r²SCAN+rVV10 gives the reaction O-[C3H9Si]* + Hf(OiPr)4 → O-Hf(OiPr)3* + [C3H9Si]OiPr (Hf(OiPr)4 = tetraisopropoxohafnium) at a full inhibitor layer of (dimethylamino)trimethylsilane (bound by SiMe3(NMe2) + H* → SiC3H9* + C2H7N; 2.5 per nm²) on amorphous HfO2 film surface with an areal OH density of 6.7/nm² (1.19 nm² supercell) (remark: not checked against measurements; one patch of a glass that a learned potential made) a transition-state energy (relative to the separated reactants) of 0.08 eV, a reaction energy (from the separated reactants to the adsorbed products) of -0.90 eV and a reaction energy (from the separated reactants to the separated products) of -0.56 eV.